DFT results

Task: estimate the r2SCAN+rVV10+SOC result for Sn substituting for Ge (Sn_Ge) (5-fold site) in LaCoGe3 (I4mm, no. 107) (substitution level 1/15).
Answer: density of states within about 0.4 eV of the Fermi level 0.376 states/eV per atom

Q: What does BLYP give for Ba substituting for Cs in CsTcCl6 (R-3m) (1 in 4) (remark: doubtful: the average over energy may be far from the value at the Fermi level itself, and can even change the other way)?
A: The density of states within about 0.4 eV of the Fermi level is 0.964 states/eV per atom.

Task: estimate the optB88-vdW result for a neutral Sr vacancy (9-fold site) in Sr3Pd2As3 (P21/m) (32-atom cell).
Answer: density of states within about 0.4 eV of the Fermi level 0.456 states/eV per atom

Task: estimate the HSE06 hybrid DFT result for a neutral Nb vacancy (14-fold site) in Ta2Nb2W7Mo (P3m1) (36-atom cell).
Answer: density of states within about 0.4 eV of the Fermi level 0.435 states/eV per atom

Q: What does r2SCAN meta-GGA give for WSi5C5N (P1, no. 1) (close dopant pair)?
A: The density of states within about 0.4 eV of the Fermi level is 0.403 states/eV per atom.

Q: What does HSE12 give for a neutral Zn-site vacancy (V_Zn) in Sc3Cu2Zn3 (P-62m, no. 189) (24-atom supercell)?
A: The density of states within about 0.4 eV of the Fermi level is 0.517 states/eV per atom.

Q: What does DFT (PBEsol) give for a neutral Ti-site vacancy (V_Ti) in Ba3Ti2InO9 (P-3m1, no. 164) (30-atom supercell)?
A: The density of states within about 0.4 eV of the Fermi level is 0.437 states/eV per atom, the spin polarisation near the Fermi level is -44.52 %, the net spin moment of the cell is 5.982 μB and the largest spin moment on one atom is 0.893 μB.

Task: estimate the r2SCAN meta-GGA result for Zn substituting for Co (Zn_Co) in Mn6FeCo (P4/mmm, no. 123) (substitution level 1/4) (remark: doubtful).
Answer: density of states within about 0.4 eV of the Fermi level 0.609 states/eV per atom, spin polarisation near the Fermi level -50.31 %, net spin moment of the cell 71.43 μB and largest spin moment on one atom 3.907 μB

Q: What does HSE06 hybrid DFT give for W3Mo3Al2 (R32)?
A: The density of states within about 0.4 eV of the Fermi level is 0.332 states/eV per atom.

Task: estimate the rVV10 result for VSn3SSe7 (Cm).
Answer: density of states within about 0.4 eV of the Fermi level 0.427 states/eV per atom, spin polarisation near the Fermi level 32.56 % and largest spin moment on one atom 0.888 μB

Task: estimate the r2SCAN meta-GGA result for Se substituting for S in RhBiS2 (R-3m) (1 in 14).
Answer: density of states within about 0.4 eV of the Fermi level 0.201 states/eV per atom

Task: estimate the HISS result for a neutral Se vacancy in La2AsSe (I41/amd) (32-atom cell).
Answer: density of states within about 0.4 eV of the Fermi level 0.339 states/eV per atom

Task: estimate the HISS result for Zn substituting for Pd in Sc4RhPd2In (R-3m) (1 in 8).
Answer: density of states within about 0.4 eV of the Fermi level 0.423 states/eV per atom

Q: What does DFT-LDA give for neutral antisite Al on the Cu sublattice (Al_Cu) in TaCuAl2 (P4/mmm, no. 123) (32-atom supercell)?
A: The density of states within about 0.4 eV of the Fermi level is 0.308 states/eV per atom.

Q: What does DFT-LDA give for CaLa2CSn (P4/mmm, no. 123)?
A: The density of states within about 0.4 eV of the Fermi level is 0.363 states/eV per atom.

Q: What does HSE06 hybrid DFT give for La4Te2SeS (P2/m, no. 10) (remark: doubtful: the average over energy may be far from the value at the Fermi level itself, and can even change the other way)?
A: The density of states within about 0.4 eV of the Fermi level is 0.362 states/eV per atom.

Q: What does HISS give for Mg8HfZr3Pb4 (I4/mmm)?
A: The density of states within about 0.4 eV of the Fermi level is 0.364 states/eV per atom and the energy of mixing from Mg2HfPb and Mg2ZrPb in the P4/mmm structure is -0.820 meV/atom.

Task: estimate the r2SCAN+SOC result for a neutral Ge vacancy in CaAuAl4Ge2 (R-3m) (32-atom cell).
Answer: density of states within about 0.4 eV of the Fermi level 0.182 states/eV per atom

Q: What does DFT-LDA give for RhPtSi (F-43m, no. 216)?
A: The density of states within about 0.4 eV of the Fermi level is 0.318 states/eV per atom.

Task: estimate the HSE12s result for Ba2Pt3PdGe4 (P-4m2, no. 115).
Answer: density of states within about 0.4 eV of the Fermi level 0.447 states/eV per atom

Q: What does HSE06 hybrid DFT give for neutral antisite Rh on the W sublattice (Rh_W) in WRh7 (Fm-3m, no. 225) (32-atom supercell)?
A: The density of states within about 0.4 eV of the Fermi level is 0.720 states/eV per atom.

Task: estimate the optB88-vdW result for Ta4Nb2TiC7 (Cm, no. 8).
Answer: density of states within about 0.4 eV of the Fermi level 0.351 states/eV per atom

Q: What does r2SCAN+rVV10 give for a neutral W-site vacancy (V_W) (site 1 of 2) in W2TiMoTe8 (Pmm2, no. 25) (24-atom supercell)?
A: The density of states within about 0.4 eV of the Fermi level is 0.621 states/eV per atom.

Q: What does r2SCAN+SOC give for a neutral Sn-site vacancy (V_Sn) in Ti2TaSn (P4_2/mmc, no. 131) (32-atom supercell)?
A: The density of states within about 0.4 eV of the Fermi level is 1.349 states/eV per atom.

Q: What does SCAN+rVV10 give for Pt2AgCuAl4 (Pmm2, no. 25)?
A: The density of states within about 0.4 eV of the Fermi level is 0.260 states/eV per atom.

Task: estimate the DFT (PBEsol) result for Zr substituting for Ta (Zr_Ta) (next to 12 Co, 3 Ta and 1 Ti) in TiTa2NbCo8 (Cm, no. 8) (substitution level 1/6) (remark: doubtful: it relaxed to a cell whose proportions differ from the given one's by over 8%).
Answer: density of states within about 0.4 eV of the Fermi level 1.395 states/eV per atom, spin polarisation near the Fermi level -5.69 %, net spin moment of the cell 3.806 μB and largest spin moment on one atom 0.226 μB

Q: What does HSE12s give for a neutral Ni vacancy in orthorhombic MnNiGe (Pnma) (24-atom cell)?
A: The density of states within about 0.4 eV of the Fermi level is 0.346 states/eV per atom, the spin polarisation near the Fermi level is -10.69 %, the net spin moment of the cell is 31.15 μB and the largest spin moment on one atom is 4.311 μB.

Q: What does r2SCAN meta-GGA give for Sc substituting for Y (Sc_Y) in yttrium tetraboride (YB4) (P4/mbm, no. 127) (substitution level 1/8)?
A: The density of states within about 0.4 eV of the Fermi level is 0.114 states/eV per atom.

Q: What does r2SCAN+rVV10 give for TiPt2Se3Te3 (P3m1)?
A: The density of states within about 0.4 eV of the Fermi level is 0.389 states/eV per atom, the spin polarisation near the Fermi level is 37.36 % and the largest spin moment on one atom is 0.366 μB.

Task: estimate the DFT (PBEsol) result for P substituting for Ir in Ba2IrO4 (I4/mmm) (1 in 5).
Answer: density of states within about 0.4 eV of the Fermi level 0.372 states/eV per atom

Task: estimate the mTASK result for Sb substituting for Ru (Sb_Ru) in ruthenium diboride (RuB2) (Pmmn, no. 59) (25% Sb substitution).
Answer: density of states within about 0.4 eV of the Fermi level 0.276 states/eV per atom

Q: What does rVV10 give for Hf substituting for W in TiWCo3Al3 (P-4m2) (1 in 4)?
A: The density of states within about 0.4 eV of the Fermi level is 1.082 states/eV per atom, the spin polarisation near the Fermi level is 2.34 %, the net spin moment of the cell is 6.606 μB and the largest spin moment on one atom is 0.484 μB.